DFT results

TaTi2VSi4 (Pmm2), at 16 GPa by optB88-vdW -> volume 13.4 Å³/atom